Simulation summary

Crystal  Case  Theory  Remark  Result
interstitial H in amorphous In-Ga-Zn oxide (In:Ga:Zn = 4:2:3)  168-atom sample no. 1  HSE06 (relaxed in HSE06) + transition-state theory with r2SCAN prefactors  a learned potential made the glass; the activation energy is too high, to judge by measurements  E<sub>a</sub> of defect diffusion in charge state +1, 100–400 °C 1.56 eV; log10 D<sub>0</sub> (cm²/s), q = +1, 100–400 °C -0.1
O vacancy in a-InGaZnO<sub>4</sub> (quench rate 3 K/ps)  N = 168 atoms, sample 8  HSE06 (relaxed in HSE06) + transition-state theory with r2SCAN prefactors  a learned potential made the glass; not checked against measurements; corrected for the glass's own relaxation  E<sub>a</sub> of defect diffusion in charge state +2, 100–400 °C 1.64 eV; log10 D<sub>0</sub> (cm²/s), q = +2, 100–400 °C -1.4
H_i in a-Ga-Zn-O (Ga:Zn = 1:5)  N = 150 atoms, sample 5  DD-PBE0 + transition-state theory with r2SCAN prefactors  a learned potential made the glass; the activation energy is too high, to judge by measurements  E<sub>a</sub> of defect diffusion in charge state +1, 100–400 °C 1.37 eV; log10 D<sub>0</sub> (cm²/s), q = +1, 100–400 °C 0.0
interstitial hydrogen in amorphous indium gallium zinc oxide (In:Ga:Zn = 3:1:2)  N = 168 atoms, sample 6  HSE06 + transition-state theory with r2SCAN prefactors  a learned potential made the glass; the activation energy is too high, to judge by measurements; the highest saddle's energy is only estimated; corrected for the glass's own relaxation  E<sub>a</sub> of defect diffusion in charge state +1, 100–400 °C 1.06 eV; log10 D<sub>0</sub> (cm²/s), q = +1, 100–400 °C -2.2
hydrogen interstitial (H_i) in amorphous In<sub>2</sub>O<sub>3</sub>  N = 180 atoms, sample 2  HSE06 + transition-state theory with r2SCAN prefactors  a learned potential made the glass; the activation energy is too high, to judge by measurements  E<sub>a</sub> of defect diffusion in charge state +1, 100–400 °C 1.19 eV; log10 D<sub>0</sub> (cm²/s), q = +1, 100–400 °C -1.6
H_i in a-In-Ga-O (In:Ga = 1:1)  N = 180 atoms, sample 3  HSE06 (relaxed in HSE06) + transition-state theory with r2SCAN prefactors  a learned potential made the glass; the activation energy is too high, to judge by measurements  E<sub>a</sub> of defect diffusion in charge state +1, 100–400 °C 1.43 eV; log10 D<sub>0</sub> (cm²/s), q = +1, 100–400 °C -0.6
interstitial hydrogen in amorphous indium gallium zinc oxide (In:Ga:Zn = 2:1:2)  sample average  DD-PBE0 + transition-state theory with r2SCAN prefactors  a learned potential made the glass; the activation energy is too high, to judge by measurements  E<sub>a</sub> of defect diffusion in charge state +1, 100–400 °C 1.28 eV
oxygen vacancy in amorphous mixed In–Zn oxide, metal ratio In:Zn = 5:1  N = 174 atoms, sample 3  r2SCAN + transition-state theory  a learned potential made the glass; not checked against measurements; corrected for the glass's own relaxation  E<sub>a</sub> of defect diffusion in charge state +2, 100–400 °C 1.12 eV; log10 D<sub>0</sub> (cm²/s), q = +2, 100–400 °C -0.7
interstitial hydrogen in amorphous indium gallium zinc oxide (In:Ga:Zn = 1:2:1)  N = 171 atoms, sample 3  r2SCAN + transition-state theory  a learned potential made the glass; the activation energy is too high, to judge by measurements  E<sub>a</sub> of defect diffusion in charge state +1, 100–400 °C 1.27 eV; log10 D<sub>0</sub> (cm²/s), q = +1, 100–400 °C -1.1
oxygen vacancy in amorphous indium–gallium–zinc oxide (In:Ga:Zn atomic ratio 2:1:1)  N = 171 atoms, sample 6  DD-PBE0 + transition-state theory with r2SCAN prefactors  a learned potential made the glass; not checked against measurements  E<sub>a</sub> of defect diffusion in charge state +2, 100–400 °C 1.10 eV; log10 D<sub>0</sub> (cm²/s), q = +2, 100–400 °C -2.6
oxygen vacancy in amorphous indium–gallium–zinc oxide (In:Ga:Zn atomic ratio 1:4:1)  N = 174 atoms, sample 3  DD-PBE0 + transition-state theory with r2SCAN prefactors  a learned potential made the glass; not checked against measurements  E<sub>a</sub> of defect diffusion in charge state +2, 100–400 °C 1.51 eV; log10 D<sub>0</sub> (cm²/s), q = +2, 100–400 °C -1.2
interstitial hydrogen in amorphous indium gallium zinc oxide (In:Ga:Zn = 1:1:2)  N = 162 atoms, sample 3  HSE06 (relaxed in HSE06) + transition-state theory with r2SCAN prefactors  a learned potential made the glass; the activation energy is too high, to judge by measurements  E<sub>a</sub> of defect diffusion in charge state +1, 100–400 °C 1.04 eV; log10 D<sub>0</sub> (cm²/s), q = +1, 100–400 °C -1.5
oxygen vacancy in amorphous mixed In–Zn oxide, metal ratio In:Zn = 1:3  N = 153 atoms, sample 7  HSE06 + transition-state theory with r2SCAN prefactors  a learned potential made the glass; not checked against measurements; corrected for the glass's own relaxation  E<sub>a</sub> of defect diffusion in charge state +2, 100–400 °C 1.22 eV; log10 D<sub>0</sub> (cm²/s), q = +2, 100–400 °C -2.0
interstitial hydrogen in amorphous indium gallium zinc oxide (In:Ga:Zn = 1:1:4)  N = 156 atoms, sample 5  r2SCAN + transition-state theory  a learned potential made the glass; the activation energy is too high, to judge by measurements  E<sub>a</sub> of defect diffusion in charge state +1, 100–400 °C 1.26 eV; log10 D<sub>0</sub> (cm²/s), q = +1, 100–400 °C -0.8
interstitial H in amorphous In-Zn oxide (In:Zn = 1:1)  162-atom sample no. 1  HSE06 + transition-state theory with r2SCAN prefactors  a learned potential made the glass; the activation energy is too high, to judge by measurements  E<sub>a</sub> of defect diffusion in charge state +1, 100–400 °C 1.06 eV; log10 D<sub>0</sub> (cm²/s), q = +1, 100–400 °C -1.8
oxygen vacancy in amorphous mixed Ga–Zn oxide, metal ratio Ga:Zn = 1:2  N = 156 atoms, sample 3  HISS + transition-state theory with r2SCAN prefactors  a learned potential made the glass; not checked against measurements; corrected for the glass's own relaxation  E<sub>a</sub> of defect diffusion in charge state +2, 100–400 °C 1.17 eV; log10 D<sub>0</sub> (cm²/s), q = +2, 100–400 °C -1.8
interstitial hydrogen in amorphous indium gallium zinc oxide (In:Ga:Zn = 3:1:1)  N = 168 atoms, sample 6  HSE06 + transition-state theory with r2SCAN prefactors  a learned potential made the glass; the activation energy is too high, to judge by measurements  E<sub>a</sub> of defect diffusion in charge state +1, 100–400 °C 1.41 eV; log10 D<sub>0</sub> (cm²/s), q = +1, 100–400 °C -1.9
interstitial H in amorphous In-Ga-Zn oxide (In:Ga:Zn = 1:3:6)  154-atom sample no. 1  HSE06 (relaxed in HSE06) + transition-state theory with r2SCAN prefactors  a learned potential made the glass; the activation energy is too high, to judge by measurements  E<sub>a</sub> of defect diffusion in charge state +1, 100–400 °C 1.19 eV; log10 D<sub>0</sub> (cm²/s), q = +1, 100–400 °C -1.4
oxygen vacancy in amorphous indium–gallium–zinc oxide (In:Ga:Zn atomic ratio 1:3:2)  N = 168 atoms, sample 3  r2SCAN + transition-state theory  a learned potential made the glass; not checked against measurements  E<sub>a</sub> of defect diffusion in charge state +2, 100–400 °C 1.33 eV; log10 D<sub>0</sub> (cm²/s), q = +2, 100–400 °C -2.1
an O vacancy in amorphous In-Zn oxide (In:Zn = 2:1)  168-atom sample no. 3  DD-PBE0 + transition-state theory with r2SCAN prefactors  a learned potential made the glass; not checked against measurements; corrected for the glass's own relaxation; a lower path may be missing  E<sub>a</sub> of defect diffusion in charge state +2, 100–400 °C 1.20 eV; log10 D<sub>0</sub> (cm²/s), q = +2, 100–400 °C -0.4
oxygen vacancy in amorphous indium–gallium–zinc oxide (In:Ga:Zn atomic ratio 5:1:6)  N = 162 atoms, sample 4  DD-PBE0 + transition-state theory with r2SCAN prefactors  a learned potential made the glass; not checked against measurements  E<sub>a</sub> of defect diffusion in charge state +2, 100–400 °C 1.29 eV; log10 D<sub>0</sub> (cm²/s), q = +2, 100–400 °C -1.3
oxygen vacancy in amorphous mixed In–Zn oxide, metal ratio In:Zn = 1:2  N = 156 atoms, sample 6  HSE06 (relaxed in HSE06) + transition-state theory with r2SCAN prefactors  a learned potential made the glass; not checked against measurements; the highest saddle's energy is only estimated  E<sub>a</sub> of defect diffusion in charge state +2, 100–400 °C 1.26 eV; log10 D<sub>0</sub> (cm²/s), q = +2, 100–400 °C -0.6
interstitial hydrogen in amorphous indium gallium zinc oxide (In:Ga:Zn = 10:1:1)  N = 177 atoms, sample 1  HISS + transition-state theory with r2SCAN prefactors  a learned potential made the glass; the activation energy is too high, to judge by measurements; the highest saddle's energy is only estimated  E<sub>a</sub> of defect diffusion in charge state +1, 100–400 °C 1.76 eV; log10 D<sub>0</sub> (cm²/s), q = +1, 100–400 °C -0.9
an O vacancy in amorphous In-Ga-Zn oxide (In:Ga:Zn = 5:1:3)  168-atom sample no. 3  DD-PBE0 + transition-state theory with r2SCAN prefactors  a learned potential made the glass; not checked against measurements  E<sub>a</sub> of defect diffusion in charge state +2, 100–400 °C 1.62 eV; log10 D<sub>0</sub> (cm²/s), q = +2, 100–400 °C -0.3